compound & functional & remark & static relative permittivity ε$_r$ \\
\hline
amorphous PSe (atomic ratio P:Se = 10:90) & r2SCAN meta-GGA & a learned potential made the glass & 9.95 \\
amorphous silicon potassium germanium magnesium oxide (K/(Si+K+Ge+Mg) = 0.16, Ge/(Si+K+Ge+Mg) = 0.1, Mg/(Si+K+Ge+Mg) = 0.09) & r2SCAN meta-GGA & a learned potential made the glass & 5.37 \\
amorphous silicon boron yttrium oxide (B/(Si+B+Y) = 0.24, Y/(Si+B+Y) = 0.24) & r2SCAN meta-GGA & a learned potential made the glass & 7.11 \\
amorphous SiBMgON (19.4 at.% Si, 10.9 at.% B, 10.1 at.% Mg, 47.6 at.% O and 11.9 at.% N) & r2SCAN meta-GGA & a learned potential made the glass & 5.70 \\